Calculated properties

According to PBEsol ΔSCF on r²SCAN geometries, the complex formed by a substitutional Mg impurity at the Ti site and an O vacancy (Mg_Ti–V_O) in rutile (TiO₂) (charge 0, atom: Ti with 5 O at 1.77 to 1.93 Å, 2.3 Å from the defect) (remark: such values missed their lab check, which had only other elements) has a Ti 2p BE shift vs. pristine crystal of -0.28 eV. According to LAK ΔSCF on r²SCAN geometries, a Ti atom (bonded to 4 O at 1.82 to 2.06 Å and 1 N at 1.95 Å; bonded to the added O; 1.9 Å into the amorphous Ta2O5 from the electrode's outer plane) at interstitial O (1.8 Å into the amorphous Ta2O5 from the electrode's outer plane) in a stack of amorphous Ta2O5 between TiN(001) electrodes with 5.2 more O per nm² (remark: atoms' shifts narrowly missed their lab check; one small model of the interface; includes a wider rearrangement of the stack; atoms move off their sites; a final state screened by an electron from the metal, up to 1 eV under the poorly screened one) has a Ti 2p CLS vs. the same atom with the defect absent of 0.47 eV.